{"compound": "3C-SiC", "space_group": "F-43m", "system": "B on C's site, 3C polytype, charge 0, spin 1/2, about C1 symmetry", "method": "PBEsol on HSE06 geometries", "combined contribution of all boron atoms to the net spin magnetisation [electrons]": 0.24, "combined contribution of all carbon atoms to the net spin magnetisation [electrons]": 0.55, "combined contribution of all silicon atoms to the net spin magnetisation [electrons]": 0.21}